Calculated properties

crystal, system, functional, remark, result
reaction AlCpCl2* → AlCl2* + (Cp)* on Al-terminated Al3Ta(110), -, optB88-vdW//rev-vdW-DF2, this method puts whole depositions too far uphill, reaction energy at infinite separation of the adsorbed species 0.48 eV
the reaction COOH* → CO2* + H* on N-terminated ε-TaN(10-11), -, rev-vdW-DF2, not checked against measurements, reaction energy at infinite separation of the adsorbed species -1.15 eV
"H-terminated Ge0.875Sn0.125(001)-(2×1) apart from the reaction site, pseudomorphically strained to Ge (−1.9%)", "reaction Cl* + H* → HCl(g) (recombinative desorption) at neighbouring atoms of two dimers in one row (Ge-Cl and Ge-H), surface cell area 2.56 nm²", RPBE//r²SCAN+rVV10, not checked against measurements; one random arrangement of the alloy, "overall reaction energy, products separated 1.42 eV; surface reaction energy excluding product desorption 1.72 eV; desorption energy E_des (gaseous product) -0.30 eV"
the reaction CuO(Me-amd)* → CuO* + Me-amd* on Cu(111), "Me-amd: N,N'-dimethylacetamidinate", r²SCAN+rVV10//rev-vdW-DF2, this method puts whole depositions too far uphill, reaction energy at infinite separation of the adsorbed species 0.81 eV
AlHI2* dissociation to AlHI* + I* on the Al3Sc(111) surface exposing both Al and Sc, -, RPBE//rev-vdW-DF2, this method puts whole depositions too far uphill, reaction energy at infinite separation of the adsorbed species -0.33 eV
H elimination from adsorbed cyclo[CH(CH2CH3)CH2CH2CH2CH2] to adsorbed cyclo[C(CH2CH3)CH2CH2CH2CH2] plus adsorbed H on the Si-terminated CoSi2(111) surface, -, optB88-vdW//rev-vdW-DF2, not checked against measurements, reaction energy at infinite separation of the adsorbed species 0.14 eV
the reaction acac* + O* → CH3C(O)CHC(CH2)O* + OH* on Ni(111), acac: acetylacetonate, optB88-vdW//rev-vdW-DF2, not checked against measurements, reaction energy at infinite separation of the adsorbed species 0.19 eV
SiHF3* dissociation to SiF3* + H* on the CoSi(100) surface exposing both Co and Si, -, RPBE//rev-vdW-DF2, not checked against measurements, reaction energy at infinite separation of the adsorbed species -0.04 eV